Task: estimate the harmonic transition-state theory on optB88-vdW//rev-vdW-DF2 result for the reaction CCCHCHCCC* → CCHCHCC* + C2* on Mo(110) (remark: the same calculation in rev-vdW-DF2 missed its lab check on barriers; the saddle has no imaginary mode on a rigid slab).
Answer: log10 of the forward rate constant in s⁻¹ (200 °C) 2.5, log10 of the forward rate constant in s⁻¹ (300 °C) 4.3, log10 of the forward rate constant in s⁻¹ (400 °C) 5.6 and log10 of the backward rate constant in s⁻¹ (300 °C, per site at unit coverages) -1.1

Task: estimate the PBE0-D3(BJ) result for gaseous SeMe(SiMe3).
Answer: dipole moment 1.74 D, HOMO energy -6.18 eV, computed HOMO-LUMO gap 5.86 eV, zero-point energy 391.4 kJ/mol, standard entropy at 298 K 431 J/(mol K) and harmonic wavenumber of the strongest infrared band 859 cm-1

Q: What does HSE give for the carbon–carbon complex (C<sub>i</sub>–C<sub>i</sub>) in Si (charge -1, spin 1/2, about Cs symmetry, nucleus: Si with 4 Si at 2.32 to 2.36 Å, 5.12 Å from the atom with the most spin, mean of 2 alike) (remark: the isotropic part lacks core polarization)?
A: The principal ²⁹Si hyperfine value (smallest in size) is -14.9 MHz, the principal ²⁹Si hyperfine value (middle in size) is -15.3 MHz and the principal ²⁹Si hyperfine value (largest in size) is -20.6 MHz.

Q: What does harmonic transition-state theory on r2SCAN+rVV10//rev-vdW-DF2 give for the reaction Al(CH3CH(CH2)CH3)3I* + ScI2* → Al(CH3CH(CH2)CH3)2I* + Sc(CH3CH(CH2)CH3)I2* on Al/Sc-terminated Al3Sc(111) (remark: the same calculation in rev-vdW-DF2 missed its lab check on barriers; an adsorbate has partly split; the saddle is only one stage's, and another may be higher; the barrier may be too low, as DFT didn't follow the whole path; DFT didn't follow the whole path)?
A: The log10 of the forward rate constant in s⁻¹ (200 °C, per site at unit coverages) is 9.5, the log10 of the forward rate constant in s⁻¹ (300 °C, per site at unit coverages) is 10.0, the log10 of the forward rate constant in s⁻¹ (400 °C, per site at unit coverages) is 10.4 and the log10 of the backward rate constant in s⁻¹ (300 °C, per site at unit coverages) is 1.5.

Task: estimate the HSE06-D3//r2SCAN+rVV10 result for InCl3 adsorbed on bare β-Ga2O3(010) (coverage 0.73 per nm², intact) (remark: not checked against measurements; partly dissociated, with a bond stretched by over 18%; counts from the monomer, though the vapour can be largely dimers; the surface is metastable, as it has a lower form; a bond of the surface opens).
Answer: adsorption energy (negative if bound) -3.88 eV

Task: estimate the ωB97M-V//ωB97X-D3(BJ) result for the gas-phase dissociative electron attachment e⁻ + Nb(NtBu)F3 → Nb(NtBu)F2 + F⁻ (remark: not checked against measurements).
Answer: thermochemical threshold energy at 0 K 2.81 eV

Q: What does r²SCAN give for an O atom (bonded to 1 In, 1 Ga and 1 Zn at 1.81 to 2.06 Å) in a-InGaZnO<sub>4</sub> (low density, 5.24 g/cc) (defect-free, quenched sample 6) (remark: such values missed their lab check; a learned potential made the glass)?
A: The quadrupole coupling C_Q of ¹⁷O is 4.45 MHz and the field-gradient asymmetry η is 0.59.

Task: estimate the ωB97M-V//ωB97X-D3(BJ) result for the gas-phase dissociation Ni(MeCp)(OH)⁻ → Ni(MeCp)⁻ + OH (remark: not checked against measurements; the double hybrid and the other functionals disagree; a ground state's spin is unsure).
Answer: dissociation energy at 0 K 4.41 eV

Q: What does rev-vdW-DF2//r2SCAN+rVV10 give for the reaction [C4H9O3P]H* + MoCl5 → [C4H9O3P]MoCl4* + HCl at a full inhibitor layer of butylphosphonic acid (bound by BuPO3H2 + OH* → PC4H10O3* + H2O; 3.4 per nm²) on amorphous TiO<sub>2</sub> with 4.1 OH/nm² (1.46 nm² cell) (remark: not checked against measurements; from a constrained structure, not a true saddle; one patch of a glass that a learned potential made; the products lie above the transition state)?
A: The transition-state energy (relative to the separated reactants) is -0.22 eV.

Q: What does BEEF-vdW on rescaled rev-vdW-DF2 geometries give for the Mo<sub>3</sub>Si(110) slab containing one Si_Mo antisite defect 1.5 Å from its Si-terminated surface (Si relaxes off the site) (remark: the same calculation in rev-vdW-DF2 missed its lab check on pure metals)?
A: The substitution energy (Si taken from solid Si, Mo returned to solid Mo) is 0.49 eV and the segregation energy (from the like site 4.1 Å deep, negative if this site is favored) is -0.55 eV.

Task: estimate the RPBE + defect scattering theory result for an aluminum-on-molybdenum antisite defect in Al<sub>8</sub>Mo<sub>3</sub> (space group C2/m) (the 2a Mo site, cell with β = 101°) (remark: not checked against measurements; only the initial slope, as a whole at.% may add far less; may not be converged with the cell's size).
Answer: residual resistivity in the dilute limit (averaged over directions) 19600 μΩ cm per at.%

Task: estimate the GGA-PBEsol result for ZB AlN containing 6.25% zinc and 2.08% tungsten (cation basis) (stress-free, one quasi-random Al44Zn3WN48 cell) (remark: not checked against measurements).
Answer: energy relative to the wurtzite phase 25.9 meV per formula unit

Task: estimate the r2SCAN-D4//ωB97X-D3(BJ) result for the reaction RhCl(PF3)2(g) + e⁻ → Rh(PF3)2(g) + Cl⁻(g) (remark: not checked against measurements).
Answer: thermochemical threshold energy at 0 K 0.26 eV

Task: estimate the HSE06 ΔSCF result for a Ga atom (bonded to 1 H at 1.74 Å and 3 O at 1.79 to 1.82 Å; bonded to the added H; 0.6 Å into the β-Ga2O3 from the interface) at an O vacancy with added H (charge +1; 1.0 Å into the β-Ga2O3 from the interface) in a stack of a-Al<sub>2</sub>O<sub>3</sub> on (-201)-oriented β-Ga<sub>2</sub>O<sub>3</sub> (remark: atoms' shifts narrowly missed their lab check; one small model of the interface; the glass has partly ordered).
Answer: core-level Ga 2p binding-energy shift (relative to the same atom without the defect) 0.84 eV

Task: estimate the scalar-relativistic ωB97M-V result for an isolated La⁰–W⁰ atom pair (lowest electronic state found, head-on collision, by centre-of-mass energy) (remark: not checked against measurements; lacks spin-orbit coupling, which matters here).
Answer: distance of closest approach (at 1 eV) 1.872 Å, distance of closest approach (at 3 eV) 1.813 Å, distance of closest approach (at 10 eV) 1.674 Å, distance of closest approach (at 30 eV) 1.490 Å, distance of closest approach (at 100 eV) 1.244 Å and distance of closest approach (at 300 eV) 1.006 Å

Task: estimate the r²SCAN result for a vacancy on the hafnium sublattice in baddeleyite-type HfO<sub>2</sub> (net spin 1 μB at charge -1 and 0 μB at charge -2, in a metastable form at charge -1) (remark: one charge is never the lowest (negative U)).
Answer: mass-weighted displacement ΔQ between the charge states (-1/-2) 4.19 amu^½ Å and largest displacement of an atom between the charge states (-1/-2) 0.36 Å